1. beta-SrSi2 [I41/amd], (110) surface, 6.3 Å film: SevenNet-0 (machine-learned potential) surface formation energy 0.49 J/m^2
2. ZrTiN2 [P4/mmm], (110) surface, 6.6 Å film: MACE-MPA-0 (machine-learned potential) surface formation energy 1.35 J/m^2
3. fcc Ni(001) surface, 8.8 Å film: DFT-PBE surface formation energy 2.22 J/m^2 [experimental value: Ni (Fm-3m): mean surface energy = 2.28 J/m² (solid-vapor surface)]
4. orthorhombic Al2 Mg1(010) surface [No. 65], 12.6 Å film: PET-OMat-S (machine-learned potential) surface formation energy 0.70 J/m^2
5. C54 TiSi$_{2}$(010) surface, 10.2 Å film: DFT-PBEsol surface formation energy 2.20 J/m^2
6. hexagonal C1 Si1(10$\bar{1}$0) surface [No. 194], 4.9 Å film: PBE+D3 (remark: doubtful: it includes the strain energy of another functional's geometry) surface formation energy 3.03 J/m^2 [experimental value: C1 Si1 (phase not stated): mean surface energy = 2.8 J/m² (ceramic)]
7. sapphire (Al$_{2}$O$_{3}$), (10$\bar{1}$1) face, 4.0 Å film: r2SCAN+D3(BJ) surface formation energy 2.56 J/m^2 [experimental value: Al2O3 (R-3c): mean surface energy = 1 J/m² (from equilibrium with liquid nickel, sessile drop)]
8. tetragonal Co2 Si2 Zr1(100) surface [No. 139], 3.7 Å film: DFT (r2SCAN) (remark: doubtful: it includes the strain energy of another functional's geometry) surface formation energy 2.60 J/m^2
9. TiWGe2Si2 [F222], (110) surface, 8.2 Å film: DFT (LDA) (remark: doubtful: it includes the strain energy of another functional's geometry) surface formation energy 2.28 J/m^2
10. anti-NiAs-type NbN(10$\bar{1}$0) surface, 10.2 Å film: MACE-MPA-0 (machine-learned potential) surface formation energy 1.73 J/m^2
11. CuGaSSe [P3m1], (11-20) surface, 5.9 Å film: DFT-PBE surface formation energy 0.19 J/m^2
12. NiCuAl2 [P4/mmm], (110) surface, 6.2 Å film: DFT-PBE surface formation energy 1.28 J/m^2
13. trigonal Al1 K1 Mo2 O8(10$\bar{1}$0) surface [No. 164], 4.9 Å film: MACE-MPA-0 (machine-learned potential) surface formation energy 1.74 J/m^2
14. monoclinic K1 Ni1 S2(001) surface [No. 15], 7.6 Å film: DFT-PBE surface formation energy 0.41 J/m^2
15. 3C-AlN(110) surface, 4.6 Å film: PBE+D3(BJ) (remark: doubtful: it includes the strain energy of another functional's geometry) surface formation energy 2.84 J/m^2
16. monoclinic Ge2 N4 Si1(010) surface [No. 11], 7.6 Å film: DFT-PBEsol surface formation energy 2.37 J/m^2
17. TiNbRu4Al2 [R-3m], (10-10) surface, 6.2 Å film: WC (remark: doubtful: it includes the strain energy of another functional's geometry) surface formation energy 3.11 J/m^2
18. rock-salt RbF(001) surface [No. 225], 14.0 Å film: SevenNet-l3i5 (machine-learned potential) surface formation energy 0.16 J/m^2
19. rhombohedral H1 Ni2(11$\bar{2}$0) surface [No. 166], 5.1 Å film: DFT-PBE surface formation energy 1.99 J/m^2
20. CdHgZnTe3 [Imm2], (010) surface, 9.0 Å film: DFT-PBEsol surface formation energy 0.25 J/m^2
21. tetragonal Al3 As1 P2(100) surface [No. 119], 9.9 Å film: PET-OMat-S (machine-learned potential) surface formation energy 0.82 J/m^2
22. hexagonal Re1 Si1 Ti1(10$\bar{1}$0) surface [No. 189], 7.9 Å film: SevenNet-0 (machine-learned potential) surface formation energy 1.96 J/m^2
23. orthorhombic Ge1 Ni1 Pd1 Si1(010) surface [No. 26], 5.9 Å film: MACE-MPA-0 (machine-learned potential) surface formation energy 1.44 J/m^2
24. InVO$_{4}$-V(010) surface, 5.7 Å film: DFT-PBE surface formation energy 0.18 J/m^2
25. tetragonal Br1 O2 Pb1 Sb1(100) surface [No. 107], 7.9 Å film: DFT-PBE surface formation energy 0.27 J/m^2
26. orthorhombic Ag$_{3}$Sn(100) surface, 4.8 Å film: DFT (r2SCAN) (remark: doubtful: it includes the strain energy of another functional's geometry) surface formation energy 0.65 J/m^2
27. trigonal C1 Hf2 N1(10$\bar{1}$0) surface [No. 164], 11.0 Å film: DFT (r2SCAN) (remark: doubtful: it includes the strain energy of another functional's geometry) surface formation energy 2.68 J/m^2
28. orthorhombic Ir1 Si2 Ta1(100) surface [No. 31], 4.1 Å film: DFT-PBEsol (remark: doubtful: it includes the strain energy of another functional's geometry) surface formation energy 1.61 J/m^2
29. marcasite-type CrSb$_{2}$(001) surface, 4.7 Å film: MACE-MPA-0 (machine-learned potential) surface formation energy 0.68 J/m^2
30. FeB-type HfSi(100) surface, 10.3 Å film: DFT (LDA) (remark: doubtful: it includes the strain energy of another functional's geometry) surface formation energy 2.88 J/m^2
31. tetragonal C2 Hf1 Zr1(110) surface [No. 123], 9.2 Å film: PET-OMAD-S (machine-learned potential) surface formation energy 1.87 J/m^2
32. WVO4 [Cmmm], (100) surface, 6.6 Å film: DFT (r2SCAN) (remark: not the ground state; doubtful: it includes the strain energy of another functional's geometry) surface formation energy 1.05 J/m^2